Simulation summary

[rev-vdW-DF2] reaction Ru(Me-amd)2(CO)2* → Ru(Me-amd)(CO)2* + Me-amd* on Ru(10-15) precovered with 1.8 Me-amd per nm², 1.69 nm² cell, Me-amd: N,N'-dimethylacetamidinate (remark: the barrier may be far too high, as the path may not begin at the reactant's lowest pose): TS Ru···N distance (bond cleavage) = 2.70 angstrom, absolute value of the transition-state imaginary frequency, frozen slab = 80 cm-1, net Bader charge on the adsorbate in the activated complex = -1.41 e, ZPE(TS) − ZPE(reactant state) = -0.05 eV